Simulation summary

At the RPBE + transition-state theory with r2SCAN vibrations level, the Si vacancy on the Si-terminated (112) surface of C11b MoSi2 (terminating atoms displaced, lowest energy found at the periodicity of the truncated bulk) (remark: the same calculation in r2SCAN missed its lab check on pure metals' adatoms; may depend on the cell's size; this form of the face wouldn't be stable in equilibrium; may not be converged with the cell's size) shows a common logarithm of the surface mass-transport product δD (cm³/s) for diffusion along [11-1] in stoichiometric material at 100 °C of -32.0, a common logarithm of the surface mass-transport product δD (cm³/s) for diffusion along [11-1] in stoichiometric material at 300 °C of -23.9 and a common logarithm of the surface mass-transport product δD (cm³/s) for diffusion along [11-1] in stoichiometric material at 400 °C of -21.7.